| Crystal | Space group | Case | Method | Remark | Result |
|---|---|---|---|---|---|
| model native oxide of Cu: Cu<sub>2</sub>O(100), bridging OH coverage 5.6 per nm² | - | inhibitor layer of 3-hexyne (bound by hexyne + H* → C6H11*), 1.43 nm² of surface per supercell | optB88-vdW//r²SCAN+rVV10 | r2SCAN+rVV10 missed its lab check on layers' densities and losses; this layer may not form | reaction energy per additional molecule on increasing the coverage from 0 to 0.7 nm⁻² -1.67 eV; reaction energy per additional molecule on increasing the coverage from 0.7 to 1.4 nm⁻² -1.80 eV; reaction energy per additional molecule on increasing the coverage from 1.4 to 2.1 nm⁻² -1.83 eV; reaction energy per additional molecule on increasing the coverage from 2.1 to 2.8 nm⁻² -1.67 eV; reaction energy per additional molecule on increasing the coverage from 2.8 to 3.5 nm⁻² -0.72 eV |
| otherwise clean Si(001)-(2×1) surface | - | reaction F* + H* → HF(g) (recombinative desorption) at neighbouring atoms of two dimers in one row (Ge-F and Ge-H), slab model with a 2.36 nm² lateral cell | rev-vdW-DF2//r²SCAN+rVV10 | r2SCAN+rVV10 missed its lab check on barriers; a state with two lone dangling bonds may have a lower, spin-polarized form | ΔE‡ 1.19 eV; reverse activation energy from the adsorbed products 0.43 eV |
| a-SiO<sub>2</sub> substrate with 4.1 Si-CH<sub>3</sub> sites per square nanometre | - | reaction aniline → NHPh* + H* (by N-H scission, opening one of the surface's Si-O bonds), 1.45 nm² of surface per supercell | r²SCAN+rVV10 | one patch of a glass that a learned potential made; the saddle covers only part of the step; the slab may have a lower form | d<sub>TS</sub>(H–O) of the bond formed in the reaction 1.08 Å; d<sub>TS</sub>(N–Si) of the bond formed in the reaction 1.85 Å; N–H separation at the saddle point for the bond that breaks 1.47 Å; O–Si separation at the saddle point for the bond that breaks 1.94 Å; lower bound on the magnitude of the imaginary vibrational frequency at the transition state 497 cm^-1; zero-point energy difference between the transition state and the separated reactants -0.05 eV |
| amorphous oxide with a metal composition of In:Ga:Zn = 5:1:3 | - | In atom (bonded to 5 O; 2.95 Å from the defect) at an O vacancy (charge 0; the missing O was bonded to 3 In; nearest metals In at 2.0 Å, Zn at 2.2 Å, In at 2.4 Å, In at 2.5 Å and In at 2.9 Å) | HSE06 on r²SCAN geometries | such values missed their lab check, which had only other elements; a learned potential made the glass; the structure isn't a minimum in HSE06; it may ionize in a larger cell | ¹¹⁵In C_Q 263 MHz |
| O at the asymmetric 35.4° grain boundary (1 -4 1)/(-11 -4 5) (Σ27) in bcc Mo | - | lowest-energy configuration from the search, coverage 6.33 nm⁻² | r²SCAN | not checked against measurements; the solute changed the boundary's structure | segregation energy per solute, mean, from its most favourable site in bulk Mo (negative if bound) -2.86 eV |
| amorphous InGaZnO4 with 6.9 OH per nm² | - | reaction O-TaCl4* + H2O → O-TaCl3(OH)* + HCl (co-reactant's ligand exchange; following O-H* + TaCl5 → O-TaCl4* + HCl; the grafted Ta is bonded to one O and one OH of the surface), 1.16 nm² cell | transition-state theory on ωB97M-V//r²SCAN+rVV10 | r2SCAN+rVV10 missed its lab check on barriers; a higher saddle may lie on the way; one patch of a glass that a learned potential made | log10 r (r in s⁻¹ per free site), from the gas phase at 1 Torr and 200 °C 0.6; log10 r (r in s⁻¹ per free site), from the gas phase at 1 Torr and 300 °C 0.9; log10 r (r in s⁻¹ per free site), from the gas phase at 1 Torr and 400 °C 1.2 |
| bixbyite indium sesquioxide | - | N<sub>O</sub>–F<sub>O</sub> pair, charge state 0 | r²SCAN | - | Bader charge on a single In atom at 1.7 Å from the defect centre 1.86 e; Bader charge on a single In atom at 1.8 Å from the defect centre 1.84 e; avg. Bader charge (2 O sites, 2.8 Å from defect center) -1.29 e; Bader charge on a single O atom at 3.0 Å from the defect centre -1.29 e; avg. Bader charge (2 In sites, 3.1 Å from defect center) 1.87 e; avg. Bader charge (3 O sites, 3.2 Å from defect center) -1.28 e |
| gas-phase dissociative ionization e⁻ + Rh(C5Me5)(CO)2 → Rh(CO)2⁺ + C5Me5 + 2 e⁻ | - | - | PBE0-D3(BJ)//ωB97X-D3(BJ) | not checked against measurements; a ground state's spin is unsure | thermodynamic threshold (T = 0 K) 11.45 eV |
| aqueous reaction CH3C(O)OOH + H8Si4 (SMILES [SiH2]1[SiH2][SiH2][SiH2]1) → CH3COOH + H8OSi4 (SMILES O1[SiH2][SiH2][SiH2][SiH2]1) | - | in pure water, 1 M undissociated molecules, continuum solvation only | ωB97M-V/C-PCM//B3LYP-D4 | checked against only a few measurements | Δ<sub>r</sub>G(25 °C) -521.6 kJ mol⁻¹ |
| t-phase HfO<sub>2</sub> (P42/nmc) with 6.25% Ba (cation-site basis) and 3.12% compensating O vacancies (O-site basis) | - | fully relaxed, single Hf<sub>30</sub>Ba<sub>2</sub>O<sub>62</sub> SQS | GGA-PBEsol | the same calculation in r2SCAN+rVV10 missed its lab check; the tetragonal cell is distorted, and is tetragonal only on average | energy relative to the polar orthorhombic Pca2_1 phase -2.8 meV per formula unit |
| gaseous P(OEt)2 | - | name: diethoxophosphorus | ωB97M-V//ωB97X-D3(BJ) | - | P(3p) character of the hole left by vertical ionisation 78 %; O(2p) character of the hole left by vertical ionisation 15 %; hole-orbital RMS radius (vertical ionisation) 1.6 Å |
| shorted metal-ferroelectric-metal structure of Pca2_1 Hf<sub>0.5</sub>Zr<sub>0.5</sub>O<sub>2</sub>(001) with W(110) as top and bottom electrodes | - | 8 cation planes thick, ordered alloy, bcc W strained to fit the film, abrupt single-domain model, polarization counted from cubic fluorite, with 1/2 H added for each outermost cation at its top interface, at the top electrode | r²SCAN+rVV10 | this method missed its lab check; includes any change in the interface's bonding | electron barrier change ΔΦ<sub>n</sub> upon polarization switching (away from the electrode minus toward it) 0.08 eV; switching-induced shift of the electron injection barrier, extrapolated to a thick film (P away from minus toward the electrode) 0.08 eV; effective screening length λ 0.006 Å |
| Hf(O)H → HfH + O (gas phase) | - | - | r²SCAN-D4//ωB97X-D3(BJ) | not checked against measurements | BDE at 0 K 8.09 eV |
| baddeleyite (zirconium oxide) | - | point defect H<sub>i</sub>, charge-state-specific ground-state geometry | r²SCAN | not checked against measurements | relaxation volume for q = -1, E<sub>F</sub> at the VBM 4.7 Å3; ΔV<sub>rel</sub> (q = -1, E<sub>F</sub> = E<sub>C</sub>) 4.5 Å3; change in formation energy per unit tensile biaxial strain in the (001) plane for charge state -1 with the Fermi level at the valence band maximum -82 meV/%; slope of defect formation energy vs. tensile strain, uniaxial stress along [100], charge -1, Fermi level at the valence band edge -87 meV/% |
| tetragonal Re<sub>2</sub>Al | I4/mmm | 0.2 at% Al above stoichiometry | RPBE + dilute-defect thermodynamics | the same calculation in r2SCAN missed its lab check on diffusion in compounds | Q<sub>eff</sub> ∥ c (300 °C, Re antisite-vacancy pair, formation + migration) 10.28 eV |
| a free-standing (010) film of 6 cation layers cut from polar orthorhombic (Pca21) Hf0.5Zr0.5O2 | - | polar axis c, Hf and Zr in alternate planes, with 2 × (O replaced by 2 F) on each face per 27 Å² cell | one-shot HSE06 on r²SCAN+rVV10 orbitals and geometries | not checked against measurements; it may have no barrier to the lower form; only metastable; the k-mesh can miss a band edge | ionization energy averaged over both surfaces 8.44 eV; electron affinity E<sub>vac</sub> − E<sub>C</sub> (avg. of both sides) 2.75 eV; calculated band gap (counting any surface states) 5.7 eV |
| gas-phase reaction CH3C(O)OH + cyclo[CH2SiH2CH2SiH2] → CH3SiH2CH2SiH2OC(CH3)O | - | second reactant: a molecular model of a carbosilane ring of two Si; surface modeled: a low-k organosilicate | ωB97X-D3(BJ) | - | molar reaction entropy Δ<sub>r</sub>S at T = 298 K and p = 1 bar -149.1 J/(mol K); zero-point energy correction to the reaction enthalpy 6.1 kJ mol⁻¹ |
| amorphous oxide with a metal composition of In:Ga:Zn = 3:2:1 | - | O atom (bonded to 1 In and 2 Ga; 3.28 Å from the defect) at an O vacancy (charge +2; the missing O was bonded to 2 In and 1 Zn; nearest metals In at 2.3 Å, In at 2.6 Å, Zn at 2.8 Å, Ga at 2.9 Å and Ga at 3.4 Å) | HSE06 on r²SCAN geometries | such values missed their lab check; a learned potential made the glass | ¹⁷O C_Q 4.58 MHz |
| amorphous In-Ga-O with In:Ga = 1:2 | - | O atom (bonded to 2 In and 2 Ga; 2.41 Å from the defect) at an O vacancy holding one H (charge -1; as H on metal; the missing O was bonded to 2 In and 1 Ga; nearest metals Ga at 1.5 Å, In at 2.0 Å, In at 2.4 Å, Ga at 3.0 Å and Ga at 3.4 Å) | HSE06 on r²SCAN geometries | such values missed their lab check; a learned potential made the glass; metals trap two of the electrons, and in HSE06 such forms are almost never as stable as charge +1 | ¹⁷O C_Q 2.79 MHz |
| a-Si<sub>3</sub>N<sub>4</sub> surface bearing 4.3 NH<sub>2</sub> groups and 4.3 NH groups per nm² | - | reaction Mo(NtBu)2(NMe2)2 → MoC12H30N4* (in which the surface's N-Si bond parts; Mo(NtBu)2(NMe2)2 = bis(tert-butylimido)bis(dimethylamido)molybdenum), 2.33 nm² periodic slab, gas held at 10 Pa | transition-state theory on r²SCAN+rVV10 | this method missed its lab check on sticking probabilities; its edge-sharing tetrahedra may be unusually reactive; one patch of a glass that a learned potential made; the slab has a lower form; with estimated vibrations | log10 of the prefactor of the reaction from the adsorbed state in s⁻¹ at 250 °C 10.0; log10 of the rate constant from the adsorbed state in s⁻¹ at 250 °C -2.9 |
| Fe on Se's site in free-standing monolayer 2H-MoSe2 | - | - | r²SCAN+rVV10 | a lower bound, as the guest's own compounds aren't counted; not checked against measurements | formation energy of the neutral defect under Mo-rich conditions, with μ_Fe referenced to bcc Fe 2.82 eV; formation energy of the neutral defect under Se-rich conditions, with μ_Fe referenced to bcc Fe 3.84 eV |
| 3C-SiC | F-43m | V on C's site, charge +3, V relaxed off the site, like an interstitial beside a vacancy, no free-carrier scattering, 1e20 defects/cm³ | HSE06 (partly with r²SCAN force constants) + T-matrix and Boltzmann transport | the same calculation in r2SCAN missed its lab check on dopants that give free carriers; the defect's scattering is probably a little low | average defect scattering rate of 2 THz phonons from the force-constant difference alone 0.63 ns⁻¹; average defect scattering rate of 3 THz phonons from the force-constant difference alone 4.9 ns⁻¹; average defect scattering rate of 4 THz phonons from the force-constant difference alone 41 ns⁻¹; average defect scattering rate of 6 THz phonons from the force-constant difference alone 130 ns⁻¹; average defect scattering rate of 8 THz phonons from the force-constant difference alone 190 ns⁻¹; average defect scattering rate of 12 THz phonons from the force-constant difference alone 220 ns⁻¹ |
| amorphous In-Ga-Zn oxide (In:Ga:Zn = 1:2:1) | - | O atom (bonded to 2 In and 1 Ga; 2.73 Å from the defect) at interstitial H (charge -1; as H on metal; nearest metals In at 1.8 Å, In at 2.6 Å, In at 3.2 Å, In at 3.4 Å and Ga at 3.4 Å) | HSE06 on r²SCAN geometries | such values missed their lab check; a learned potential made the glass; usually not the lowest form at this charge | ¹⁷O C_Q 4.98 MHz |
| (0001)-oriented Ru with a (2×2) superstructure of hcp-bound O (one O per four surface Ru atoms) | - | reaction H2 → H* + H* (on the surface's metal atoms), 1.01 nm² of surface per supercell | r²SCAN+rVV10 | not checked against measurements | reaction energy from the separated reactants to the adsorbed products, with the surface annealed -0.86 eV |